First-principles data

* GaN, complex of Mn on the Ga site and P on the N site (Mn_Ga–P_N), charge +1, spin 3/2, about Cs symmetry, nucleus: Ga with 4 N at 1.93 to 1.98 Å, 3.28 Å from the atom with the most spin, mean of 2 alike: HSE06 (remark: the isotropic part lacks core polarization) smallest-magnitude principal value of the ⁶⁹Ga hyperfine tensor 27.0 MHz, gallium-69 hyperfine parameter along the principal axis of second-strongest coupling 27.2 MHz, principal value of A(⁶⁹Ga) with the greatest magnitude 32.2 MHz
* GaP, P antisite on the Ga site (P_Ga), charge -1, spin 1/2, about C3v symmetry, nucleus: Ga with 4 P at 2.32 to 2.38 Å, 4.66 Å from the atom with the most spin, mean of 3 alike: HSE06 (remark: the isotropic part lacks core polarization) smallest-magnitude principal value of the ⁶⁹Ga hyperfine tensor -3.81 MHz, gallium-69 hyperfine parameter along the principal axis of second-strongest coupling -4.66 MHz, principal value of A(⁶⁹Ga) with the greatest magnitude -4.83 MHz
* alpha-quartz SiO2 (space group P3221), Ga on Si's site next to S on O's site, charge +2, spin 1/2, about C1 symmetry, nucleus: Ga with 4 O at 1.74 to 2.01 Å, part of the defect, 3.6 Å from the atom with the most spin: HSE06 (remark: the isotropic part lacks core polarization) smallest-magnitude principal value of the ⁶⁹Ga hyperfine tensor -2.59 MHz, gallium-69 hyperfine parameter along the principal axis of second-strongest coupling -4.03 MHz, principal value of A(⁶⁹Ga) with the greatest magnitude -4.37 MHz
* β-Ga2O3 (space group C2/m), Li on Ga's site, charge +1, spin 3/2, on the Ga site with 4 O at a mean 1.84 Å, about Cs symmetry, nucleus: Ga with 4 O at 1.83 to 1.86 Å, 5.33 Å from the atom with the most spin: HSE06 (remark: the ground state is unsure; the isotropic part lacks core polarization) smallest-magnitude principal value of the ⁶⁹Ga hyperfine tensor -12.1 MHz, gallium-69 hyperfine parameter along the principal axis of second-strongest coupling -12.9 MHz, principal value of A(⁶⁹Ga) with the greatest magnitude -13.0 MHz